DFT results

Calculations on the Sb-Si pair (Sb_Si–Siᵢ) in silicon-I (charge 0, spin 1/2, about Cs symmetry, nucleus: Si with 3 Si at 2.30 to 2.34 Å and 1 Sb at 2.45 Å, part of the defect, 2.45 Å from the atom with the most spin) with DD-PBE0 on HSE06 geometries (remark: the isotropic part lacks core polarization) yield a ²⁹Si isotropic hyperfine coupling constant of 6.25 MHz and an A_dip(²⁹Si) (A∥ = A_iso + 2A_dip) of -0.99 MHz.
With r²SCAN on HSE06 geometries, we obtain for Ge on Si's site next to O on N's site in beta-Si3N4 in P63/m (charge 0, spin 1/2, on the N site with 3 Si at a mean 1.73 Å, about Cs symmetry, nucleus: Si with 4 N at 1.71 to 1.76 Å, 2.78 Å from the atom with the most spin, mean of 2 alike) (remark: this charge is never the stable one; the isotropic part lacks core polarization) a ²⁹Si isotropic hyperfine coupling constant of -0.87 MHz and an A_dip(²⁹Si) (A∥ = A_iso + 2A_dip) of -1.15 MHz.
With r²SCAN on HSE06 geometries, we obtain for the P-vacancy pair (P_Si–v_Si) in 4H-silicon carbide (4H polytype, charge 0, spin 3/2, on the hexagonal site of Si and the quasi-cubic site of Si, about Cs symmetry, nucleus: Si with 4 C at 1.84 to 1.90 Å, 3.71 Å from the atom with the most spin, mean of 2 alike) (remark: the isotropic part lacks core polarization) a ²⁹Si isotropic hyperfine coupling constant of 9.61 MHz and an A_dip(²⁹Si) (A∥ = A_iso + 2A_dip) of -0.19 MHz.
Calculations on the N-H pair (N_O–Hᵢ) in alpha-quartz silica in P3₂21, trigonal (charge -1, spin 1/2, about C1 symmetry, nucleus: Si with 4 O at 1.66 to 1.70 Å, 2.29 Å from the atom with the most spin) with HSE06 (remark: this charge is never the stable one; the isotropic part lacks core polarization) yield a ²⁹Si isotropic hyperfine coupling constant of -600 MHz and an A_dip(²⁹Si) (A∥ = A_iso + 2A_dip) of -31.5 MHz.